BaAg2Sb2 (I4/mmm) / r2SCAN+rVV10 / lowest optical vibration at Γ -56 cm⁻¹ / highest vibration at Γ, without the longitudinal shift 157 cm⁻¹
alpha-PtO2 (P-3m1) / r2SCAN+rVV10 / lowest optical vibration at Γ 525 cm⁻¹ / highest vibration at Γ, with the longitudinal shift 652 cm⁻¹ / least principal static permittivity 3.92
Hg2SiTe4 (I-4) / r2SCAN+rVV10 / lowest optical vibration at Γ 32 cm⁻¹ / highest vibration at Γ, with the longitudinal shift 373 cm⁻¹
NaCuS (P6_3/mmc) / r2SCAN+rVV10 / lowest optical vibration at Γ 68 cm⁻¹ / highest vibration at Γ, without the longitudinal shift 278 cm⁻¹